First-principles data

crystal & symmetry & case & functional & remark & result \\
\hline
MnCo$_{5}$Tl$_{6}$ & No. 65 & under biaxial strain of -1% in the (001) plane & DFT (r2SCAN) & - & total magnetic moment per atom 0.9 μ_B/atom \\
Au2ZnGa3 & P42/mcm & - & DFT (r2SCAN) & - & ρ$_{calc}$ 9.901 g/cm3; mean NN distance 2.631 Å; a-axis lattice constant 5.999 Å; cell length c 6.231 Å \\
Nb$_{2}$CoIrPd$_{8}$ & No. 115 & - & DFT (r2SCAN) & - & largest local spin magnetic moment μ$_{spin}$ 2.088 Bohr magnetons \\
MnN & No. 139 & - & BEEF-vdW & - & bulk modulus B$_{0}$ 194 GPa \\
MgHfTiO$_{5}$ & No. 36 & under biaxial strain of +0.8% in the (001) plane & HSE06+BSE & - & E$_{B}$ of the lowest-lying direct exciton 1.088 eV; energy of the first bright exciton 3.888 eV; index of refraction at 589 nm (excitons included) 2.124 \\
Al$_{4}$PSb$_{3}$ & No. 160 & - & TPSS & - & computed bandgap energy 0.5 eV \\
MgPd$_{4}$Zn$_{3}$ & No. 123 & - & hybrid DFT (HSE06) & - & lowest optical phonon frequency at Γ (imaginary shown as negative) 102.5 1/cm \\
B1 YN & - & +1% [001] uniaxial strain & DFT (PBEsol) & - & energy relative to the unstrained structure 1.341 meV per atom; uniaxial stress (tension positive) 2.991 GPa \\
FeCo$_{4}$Pt & No. 191 & [0001], [11$\bar{2}$0] shear strain component = +4.5% & DFT (r2SCAN) & - & mean NN distance 2.398 Å; minimum first-shell coordination distance d$_{min}$ of Fe 2.523 Å; distance from Fe to its farthest first-shell neighbor 2.708 Å \\
MnNi5P & P4/mmm & - & MACE-MPA-0 (machine-learned potential) & - & single-crystal elastic constant C44 95.76 GPa; isotropic Poisson ratio (VRH) 0.305; longitudinal wave velocity of the polycrystalline aggregate 6.188 km s⁻¹; isotropic aggregate V$_{S}$ 3.276 km s⁻¹; elastic-constant Debye temperature T$_{D}$ 480.2 K \\
LaCu$_{6}$As$_{2}$ & No. 123 & - & PET-OMAD-S (machine-learned potential) & without LO-TO splitting & top zone-centre optical mode 238 1/cm \\
Cu$_{6}$Hf$_{2}$TiAs$_{6}$ & No. 162 & - & PET-MAD-S 1.6 (machine-learned potential) & - & formation energy per atom -0.5 eV atom⁻¹ \\
RbHg$_{4}$P$_{3}$ & No. 166 & - & MACE-MPA-0 (machine-learned potential) & - & Hill-averaged shear modulus G$_{H}$ 12.85 GPa; Hill-averaged Young's modulus 34.12 GPa; single-crystal elastic constant C11 71.08 GPa; single-crystal elastic constant C12 35.82 GPa; single-crystal elastic constant C13 20.06 GPa; single-crystal elastic constant C33 33.76 GPa \\
Ta$_{2}$MoSe$_{2}$Te$_{4}$ & No. 156 & - & rev-vdW-DF2 & - & volume 25 Å³ per atom \\
YbOCl & No. 166 & -1% [11$\bar{2}$0] uniaxial strain & MS1 & - & electron effective mass m* 1.24 m0 \\
Ca$_{3}$Fe$_{2}$CuO$_{8}$ & No. 47 & - & DFT (PBEsol) & - & formation energy per atom -2.0 eV atom⁻¹ \\
C$_{4}$H$_{3}$F$_{2}$N & No. 61 & at a pressure of 1 GPa & rVV10 & - & electron effective mass m* 0.65 m0 \\
CuZrF$_{6}$ & No. 2 & - & DFT (PBEsol) & - & volume 15 Å³ per atom \\
Ti$_{10}$TaNb & No. 12 & under biaxial strain of +3.6% in the (001) plane & DFT-LDA & - & D(E) averaged from about 0.4 eV below to about 0.4 eV above E$_{F}$ 1.767 states/eV per atom \\
tetragonal BeAg2SnSe4 & I-42m & +1% isotropic strain within the (001) plane & PET-MAD-S 1.6 (machine-learned potential) & - & energy relative to the unstrained structure 1.020 meV per atom; average of the two in-plane principal stresses (tension taken as positive) 0.658 GPa \\
Ta$_{3}$VNi$_{2}$ & No. 42 & - & DFT (PBEsol) & without LO-TO splitting & top zone-centre optical mode 362 1/cm \\
Hf$_{4}$MoSi$_{3}$ & No. 140 & - & DFT (r2SCAN) & - & formation energy per atom -0.7 eV atom⁻¹ \\
Li2SiTe3 & Imm2 & - & hybrid DFT (HSE06) & - & formation energy per atom -0.6 eV atom⁻¹ \\
Co$_{3}$Pt & No. 139 & -4.5% [001] uniaxial strain & DFT (PBEsol) & - & average strain perpendicular to the loading direction 1.805 % \\